Calculated properties

Compound, Case, Method, Remark, e²qQ/h of ²⁷Al [MHz], Voronoi spin population of the atom [electrons]
AlN, "vacancy–germanium defect pair (V_N–Ge_Al), charge +1, spin 1/2, about Cs symmetry, nucleus: Al with 3 N at 1.86 to 1.87 Å, 3.14 Å from the atom with the most spin", DD-PBE0 on HSE06 geometries, -, 18.1, 0.116
sapphire (Al2O3), "hafnium–carbon defect pair (Hf_Al–C_Al), charge +1, spin 1/2, about C3 symmetry, nucleus: Al with 6 O at 1.82 to 2.14 Å, 3.19 Å from the atom with the most spin, mean of 3 alike", r2SCAN on HSE06 geometries, this charge is never the stable one, 5.02, 0.006